MoTi2Al6 [C222] by PET-OMat-S (machine-learned potential) => lowest ω_opt(Γ) (< 0 if imaginary) -79.99 cm^-1
sulvanite copper niobium sulfide [P4̄3m], -1% uniaxial strain along [001] by DFT (LDA) => lowest ω_opt(Γ) (< 0 if imaginary) 88.75 cm^-1
ZrHfF₈ [P2] by PET-MAD-S 1.6+D3(BJ) (machine-learned potential) => lowest ω_opt(Γ) (< 0 if imaginary) 105.4 cm^-1
tetrataenite (FeNi), -3% biaxial strain in the (001) plane by DFT-PBEsol => lowest ω_opt(Γ) (< 0 if imaginary) 207.7 cm^-1
NiAs-type platinum monobismuthide by DFT-PBEsol => lowest ω_opt(Γ) (< 0 if imaginary) 69.59 cm^-1
Zr₃Si₃Sb₈ [P6̄] by PET-OMAD-S (machine-learned potential) => lowest ω_opt(Γ) (< 0 if imaginary) -48.24 cm^-1
CuSnO₂ [Pm] by MACE-MPA-0 (machine-learned potential) => lowest ω_opt(Γ) (< 0 if imaginary) 55.79 cm^-1
Co₄HfSc [F4̄3m] by SevenNet-0 (machine-learned potential) => lowest ω_opt(Γ) (< 0 if imaginary) 90.70 cm^-1
wurtzite silicon carbide by PBE+D3(BJ) => lowest ω_opt(Γ) (< 0 if imaginary) 262.1 cm^-1
Al₇GaAs₈ [P4̄m2], +3% biaxial strain in the (001) plane, other dimensions held by DFT-PBEsol => lowest ω_opt(Γ) (< 0 if imaginary) 81.48 cm^-1
Y6ScAlN8 [C2/m] by PET-MAD-S 1.6+D3(BJ) (machine-learned potential) => lowest ω_opt(Γ) (< 0 if imaginary) -97.33 cm^-1
MoWSe₄, freestanding sheet, +3% biaxial strain in its plane by DFT-r2SCAN => lowest ω_opt(Γ) (< 0 if imaginary) 97.67 cm^-1
NbSi3C2Ge2 [P3m1] by GFN1-xTB (tight binding) => lowest ω_opt(Γ) (< 0 if imaginary) -30.09 cm^-1
AgCuAl2 [R3m] by PET-OMat-S (machine-learned potential) => lowest ω_opt(Γ) (< 0 if imaginary) 68.14 cm^-1
BiSnCuAu [P3m1], -2% biaxial strain in the (11-20) plane by SevenNet-l3i5 (machine-learned potential) => lowest ω_opt(Γ) (< 0 if imaginary) 48.61 cm^-1
Be₂CaAs₂ [P3̄m1] by DFT-PBEsol => lowest ω_opt(Γ) (< 0 if imaginary) 84.98 cm^-1
AlSc₆N₇ [C2/m] by SevenNet-0 (machine-learned potential) => lowest ω_opt(Γ) (< 0 if imaginary) 126.9 cm^-1
CoRuAl2 [P4/mmm] by PET-OMat-S (machine-learned potential) => lowest ω_opt(Γ) (< 0 if imaginary) 174.8 cm^-1
hafnium oxide (HfO₂) [Pca2₁], +2.4% uniaxial strain along [100], other dimensions held by DFT-PBEsol => lowest ω_opt(Γ) (< 0 if imaginary) 114.5 cm^-1
GaInN₂ [P3m1] by vdW-DF => lowest ω_opt(Γ) (< 0 if imaginary) 96.71 cm^-1
Hf₂GeO₆ [Immm] by DFT-PBEsol => lowest ω_opt(Γ) (< 0 if imaginary) -290.4 cm^-1
Ge₂SSe₃ [C2], +1.6% uniaxial strain along [001] by DFT-r2SCAN => lowest ω_opt(Γ) (< 0 if imaginary) 58.50 cm^-1, direction-averaged optical dielectric constant 6.129, directionally averaged long-wavelength refractive index 2.476
L12 ScAl3 [Pm-3m], -1.5% biaxial strain in the (001) plane by PET-OMat-S (machine-learned potential) => lowest ω_opt(Γ) (< 0 if imaginary) 227.4 cm^-1
Cu₅Mg₃O₈ [Pm] by SevenNet-0 (machine-learned potential) => lowest ω_opt(Γ) (< 0 if imaginary) 51.09 cm^-1
AlGaInAs₃ [P3m1] by PET-MAD-S 1.6+D3(BJ) (machine-learned potential) => lowest ω_opt(Γ) (< 0 if imaginary) 47.74 cm^-1
TiZrSr₂O₆ [P4mm] by DFT-PBEsol (remark: doubtful) => lowest ω_opt(Γ) (< 0 if imaginary) -115.7 cm^-1
Sn₅C₃ [P4̄3m] by PET-MAD-S 1.6 (machine-learned potential) => lowest ω_opt(Γ) (< 0 if imaginary) 77.53 cm^-1
Mo₃LiSe₆ [P3̄m1] by GFN1-xTB (tight binding) (remark: doubtful: it relaxed to a cell whose proportions differ from the given one's by over 8%) => lowest ω_opt(Γ) (< 0 if imaginary) 21.13 cm^-1
β-indium monoselenide, +1.6% biaxial strain in the (0001) plane, other dimensions held by MACE-MPA-0+D3(BJ) (machine-learned potential) => lowest ω_opt(Γ) (< 0 if imaginary) 16.62 cm^-1
Pd2Fe3 [R-3m] by MACE-MPA-0 (machine-learned potential) => lowest ω_opt(Γ) (< 0 if imaginary) 51.21 cm^-1
As, sheet by DFT-PBEsol => lowest ω_opt(Γ) (< 0 if imaginary) 244.1 cm^-1
SnMg₄SiO₈ [F4̄3m], +1.5% biaxial strain in the (001) plane by DFT-PBE => lowest ω_opt(Γ) (< 0 if imaginary) 150.2 cm^-1, direction-averaged optical dielectric constant 3.406, directionally averaged long-wavelength refractive index 1.845, double refraction (ne − no) -0.013